Simulation summary

We ran PBEsol on r2SCAN+rVV10 geometries on a freestanding (011)-oriented Hf₀.₅Zr₀.₅O₂ thin film 6 cation layers thick, cut from the ferroelectric orthorhombic Pca2_1 phase (spontaneous polarization along c, Hf/Zr/Hf/Zr plane sequence, 3 H₂O/37 Å² adsorbed on each face, 1 H⁺/37 Å² shifted from the + face to the − face) (remark: not checked against measurements; the bare film is only metastable) and found that its ΔE_ads per cell for H₂O on the clean film (negative for exothermic adsorption) is -9.313 eV.